Compound, Symmetry, Case, Functional, Result
rhombohedral Pb3Sn2S4Se(11-20) slab, #160, slab thickness = 4.2 Å, GGA-PBE, mean NN distance 2.689 Å; extent of the slab's atomic coordinates along the surface normal 2.157 Å; closest atom–atom distance 2.621 Å
orthorhombic ordered Ta0.5Nb0.5N(100) slab, #44, slab thickness = 8.8 Å, GGA-PBEsol, mean NN distance 2.140 Å; extent of the slab's atomic coordinates along the surface normal 7.183 Å; closest atom–atom distance 2.037 Å
monoclinic In2Al2PAs3(010) slab, #8, slab thickness = 4.1 Å, DFT-LDA, mean NN distance 2.396 Å; extent of the slab's atomic coordinates along the surface normal 2.796 Å; closest atom–atom distance 2.283 Å
tetragonal ordered Ga0.8Al0.2As(100) slab, #82, slab thickness = 18.0 Å, GGA-PBEsol, mean NN distance 2.477 Å; extent of the slab's atomic coordinates along the surface normal 16.90 Å; closest atom–atom distance 2.437 Å
rhombohedral Sn3S2Se4, #146, "two-dimensional crystal, 1-layer", r2SCAN+D3(BJ), mean NN distance 2.638 Å; thickness excluding van der Waals radii 3.186 Å; cell parameter a 6.521 Å
Bi2As4Se2Te7, -, two-dimensional crystal, GGA-PBE, mean NN distance 2.835 Å; thickness excluding van der Waals radii 7.262 Å; cell parameter a 4.128 Å; lattice constant b 21.55 Å; mean bond length at the As site for 6-fold coordination 2.913 Å
B2AlN3, I-4m2, "(100) surface, 8.2 Å film", GGA-PBE, mean NN distance 1.594 Å; extent of the slab's atomic coordinates along the surface normal 7.006 Å; closest atom–atom distance 1.495 Å
orthorhombic Zr4CN(010) slab, #65, slab thickness = 7.7 Å, GGA-PBEsol, mean NN distance 2.233 Å; extent of the slab's atomic coordinates along the surface normal 6.710 Å; closest atom–atom distance 2.191 Å
monoclinic TiVGe2Si2(100) slab, #5, slab thickness = 6.3 Å, GGA-PBEsol, mean NN distance 2.509 Å; extent of the slab's atomic coordinates along the surface normal 4.519 Å; closest atom–atom distance 2.408 Å
Sn2GeTeSe5, -, two-dimensional crystal, r²SCAN, mean NN distance 2.664 Å; thickness excluding van der Waals radii 3.443 Å; cell parameter a 3.790 Å; lattice constant b 19.82 Å; mean bond length at the Se site for 3-fold coordination 2.677 Å; mean bond length at the Te site for 3-fold coordination 2.875 Å
tetragonal SrCaTi2O6(100) slab, #121, slab thickness = 8.1 Å, GGA-PBEsol, mean NN distance 1.979 Å; extent of the slab's atomic coordinates along the surface normal 7.310 Å; closest atom–atom distance 1.757 Å
monoclinic ordered Sn0.75Ge0.25O, #4, "two-dimensional crystal, 2L", rev-vdW-DF2, mean NN distance 2.058 Å; thickness excluding van der Waals radii 8.828 Å; average spacing between neighboring layers 5.972 Å